Computed values

Task: estimate the r²SCAN+rVV10, against HSE06's band edges result for a P<sub>S</sub> center in triclinic ordered Sb<sub>2</sub>Se<sub>2.25</sub>S<sub>0.75</sub> in No. 2.
Answer: E<sub>C</sub> − E<sub>D</sub> 0.87 eV, acceptor energy level E<sub>A</sub> measured from the top of the valence band 0.61 eV, depth of the deepest CTL from the closest band edge 0.61 eV, defect luminescence band maximum 0.83 eV and classical barrier for nonradiative carrier capture 0.44 eV

Task: estimate the r²SCAN, against HSE06's band edges result for a K<sub>i</sub> center in ferroelectric orthorhombic hafnia.
Answer: E<sub>C</sub> − E<sub>D</sub> 1.48 eV and depth of the deepest CTL from the closest band edge 1.48 eV

Q: What does r²SCAN, against HSE06's band edges give for a Hg<sub>Ga</sub> center in monoclinic ordered AgGaSe<sub>0.5</sub>S<sub>1.5</sub> in No. 5?
A: The E<sub>C</sub> − E<sub>D</sub> is 1.81 eV, the acceptor energy level E<sub>A</sub> measured from the top of the valence band is 0.22 eV and the depth of the deepest CTL from the closest band edge is 0.22 eV.

Q: What does r²SCAN, against HSE06's band edges give for a Li<sub>i</sub> center in orthorhombic calcium zirconate?
A: The E<sub>C</sub> − E<sub>D</sub> is 0.16 eV and the depth of the deepest CTL from the closest band edge is 0.16 eV.

Task: estimate the r²SCAN, against HSE06's band edges result for Zn-site vanadium in trigonal Zn<sub>4</sub>Ta<sub>2</sub>O<sub>9</sub> in No. 165.
Answer: E<sub>C</sub> − E<sub>D</sub> 1.41 eV and depth of the deepest CTL from the closest band edge 2.24 eV

Q: What does r²SCAN, against HSE06's band edges give for a Sb<sub>Si</sub> center in tetragonal silicon disulfide in No. 122?
A: The E<sub>C</sub> − E<sub>D</sub> is 2.31 eV, the acceptor energy level E<sub>A</sub> measured from the top of the valence band is 2.22 eV and the depth of the deepest CTL from the closest band edge is 1.98 eV.

Task: estimate the r²SCAN, against HSE06's band edges result for a Cr<sub>Si</sub> center in tetragonal ordered CdSn<sub>0.5</sub>Si<sub>0.5</sub>P<sub>2</sub> in No. 82.
Answer: E<sub>C</sub> − E<sub>D</sub> 1.82 eV, acceptor energy level E<sub>A</sub> measured from the top of the valence band 1.25 eV, depth of the deepest CTL from the closest band edge 0.70 eV, defect luminescence band maximum 1.04 eV and classical barrier for nonradiative carrier capture 1.31 eV

Task: estimate the r²SCAN, against HSE06's band edges result for a Ta<sub>Mo</sub> center in monoclinic YMoN<sub>3</sub> in No. 15.
Answer: E<sub>C</sub> − E<sub>D</sub> 2.01 eV, acceptor energy level E<sub>A</sub> measured from the top of the valence band 0.97 eV and depth of the deepest CTL from the closest band edge 0.97 eV